With DFT-PBEsol, we obtain for Pt₆Pd₂Rh (Immm) a density of states within about 0.4 eV of the Fermi level of 1.604 states/eV per atom and an energy of mixing from RhPt8 and RhPd8 in the I4/mmm structure of -15.96 meV/atom.

With MS1, we obtain for In₂Te (Cmcm) a density of states within about 0.4 eV of the Fermi level of 0.346 states/eV per atom.

With HISS, we obtain for a tungsten dopant on a titanium site in GaTi₂N (P6₃/mmc) (1 out of 16) a density of states within about 0.4 eV of the Fermi level of 0.298 states/eV per atom.

Calculations on Ba3Au3Ag2 (P21/m) with DFT-PBEsol yield a density of states within about 0.4 eV of the Fermi level of 0.441 states/eV per atom.

With DFT-r2SCAN, we obtain for CuCo₃Mg₂O₆ (Pm) (remark: not the ground state; doubtful) a density of states within about 0.4 eV of the Fermi level of 0.391 states/eV per atom.

Calculations on a bromine dopant on a tellurium site in Y₅Te (P4/mmm) (1 out of 4) with DFT-PBEsol yield a density of states within about 0.4 eV of the Fermi level of 1.309 states/eV per atom.

Calculations on Mo₃TaSe₈ (Pmm2) with r2SCAN+rVV10 yield a density of states within about 0.4 eV of the Fermi level of 0.296 states/eV per atom.

Calculations on an arsenic dopant on a nitrogen site in antiperovskite copper palladium nitride (1 out of 7) with vdW-DF3-opt1 yield a density of states within about 0.4 eV of the Fermi level of 0.138 states/eV per atom.

With rev-vdW-DF2, we obtain for a neutral beryllium antisite on the tantalum site in Ta₂Be₁₇ (R3̄m) (38-site supercell) a density of states within about 0.4 eV of the Fermi level of 0.157 states/eV per atom.

With DFT-r2SCAN, we obtain for NiCu₃Ti₁₂ (I4/mmm) a density of states within about 0.4 eV of the Fermi level of 1.022 states/eV per atom and an energy of mixing from Ti3Cu and Ti3Ni in the P4/mmm structure of 5.428 meV/atom.

With r2SCAN+D3(BJ), we obtain for a neutral scandium-site vacancy (8-fold site) in Ir₃Sc₅ (P6₃/mcm) (32-site supercell) a density of states within about 0.4 eV of the Fermi level of 0.680 states/eV per atom.

Calculations on Cu substituting for Pt in WPt4 (C2/m) (1 in 24) with DFT-PBEsol yield a density of states within about 0.4 eV of the Fermi level of 0.752 states/eV per atom.

With DFT-r2SCAN, we obtain for B6N3P2As (P3m1) a density of states within about 0.4 eV of the Fermi level of 0.034 states/eV per atom.

Calculations on a neutral platinum-site vacancy in Pt₃Ti₂Zr₃ (P6₃/mcm) (32-site supercell) with r2SCAN+D3(BJ)-ATM yield a density of states within about 0.4 eV of the Fermi level of 0.976 states/eV per atom.

Calculations on Zn₃AuSr₄ (Pmm2) with DFT-r2SCAN yield a density of states within about 0.4 eV of the Fermi level of 0.756 states/eV per atom.

With DFT-r2SCAN, we obtain for a gold dopant on a nickel site (site 2 of 3) in Al₆Cu₂Ni₃Co (P4mm) (with 8.33% gold) a density of states within about 0.4 eV of the Fermi level of 0.290 states/eV per atom, a spin polarisation near the Fermi level of 1.90 %, a net spin moment of the cell of 3.034 μB and a largest spin moment on one atom of 0.797 μB.